We ran DFT-r2SCAN on Y2MgSn2 (P4/mbm) and found that its bulk modulus is 66 GPa.
When MgHg<sub>4</sub>Te<sub>5</sub> (I-4) is calculated with r2SCAN+rVV10, the density is 7.06 g/cm³, the energy above competing phases is 11 meV/atom and the cohesive energy is 2.05 eV/atom.